Computed values

[DFT (PBEsol)] hcp copper(0001) slab, 10.3 Å film: DOS near E_F (about ±0.2 eV) = 0.357 states/eV per atom
[DFT (PBEsol)] Li8SO3 in Pm-3m: volume per atom = 9.7 Å³ per atom
[DFT (PBE)] SnGe2N4 in Pm, neutral Ge vacancy (site 4 of 4), 28-atom cell, from the pure elements: formation enthalpy = 7.87 eV
[DFT (PBE)] Zr10Al6O in P-31m, neutral Al-on-Zr antisite (site 3 of 3), 34-atom cell: avg. 1NN radial relaxation around the defect (+ outward, − inward) = -0.050 Å, greatest distance moved by any host atom = 0.075 Å